DFT results

low-density non-crystalline InGaZnO4 (mass density 4.75 g/cm³), O atom (bonded to 1 In and 2 Ga; 3.62 Å from the defect) at an O vacancy (charge 0; the missing O was bonded to 3 In; nearest metals In at 1.7 Å, In at 1.9 Å, In at 2.0 Å, Zn at 3.1 Å and Zn at 3.4 Å) | DFT-r2SCAN (remark: such values missed their lab check; a learned potential made the glass) | C_Q (e²qQ/h) of ¹⁷O: 5.52 MHz | η (EFG): 0.28
amorphous In-Ga-Zn oxide (In:Ga:Zn = 1:3:2), O atom (bonded to 2 Ga and 1 Zn; 3.02 Å from the defect) at an O vacancy holding two H (charge 0; as two H on metals; the missing O was bonded to 2 Ga and 1 Zn; nearest metals Ga at 1.9 Å, Ga at 2.0 Å, Zn at 2.2 Å, Ga at 3.1 Å and Ga at 3.2 Å) | HSE06 on r2SCAN geometries (remark: such values missed their lab check; a learned potential made the glass) | C_Q (e²qQ/h) of ¹⁷O: 4.43 MHz
amorphous In-Ga-Zn oxide (In:Ga:Zn = 10:1:1), O atom (bonded to 4 In; 3.82 Å from the defect) at an O vacancy holding one H (charge +1; as H on metal; the missing O was bonded to 3 In; nearest metals In at 1.9 Å, In at 2.2 Å, In at 2.8 Å, In at 3.3 Å and In at 3.6 Å) | DFT-r2SCAN (remark: such values missed their lab check; a learned potential made the glass) | C_Q (e²qQ/h) of ¹⁷O: 4.79 MHz | η (EFG): 0.24
amorphous 3:1:1 indium-gallium-zinc oxide, O atom (bonded to 3 In and 1 Ga; 2.82 Å from the defect) at an O vacancy holding one H (charge +1; as H on metal; the missing O was bonded to 2 In and 1 Ga; nearest metals Ga at 1.6 Å, In at 2.2 Å, In at 2.6 Å, In at 3.2 Å and In at 3.6 Å) | HSE06 on r2SCAN geometries (remark: such values missed their lab check; a learned potential made the glass) | C_Q (e²qQ/h) of ¹⁷O: 3.97 MHz
amorphous 1:1:2 indium-gallium-zinc oxide, O atom (neighbours Ga at 1.85 Å (which has 4 O), Zn at 1.98 Å (3 O), Zn at 2.01 Å (4 O), Zn at 2.29 Å (4 O); 2.66 Å from the defect) at an O vacancy holding one H (charge -1; as H on metal; the missing O was bonded to 1 In and 2 Zn; nearest metals Zn at 1.6 Å, Zn at 1.9 Å, In at 2.0 Å, Zn at 3.0 Å and Zn at 3.1 Å) | LAK on r2SCAN geometries (remark: such values missed their lab check; a learned potential made the glass; it may ionize in a larger cell; metals trap two of the electrons, and in HSE06 such forms are almost never as stable as charge +1) | C_Q (e²qQ/h) of ¹⁷O: -3.42 MHz | η (EFG): 0.64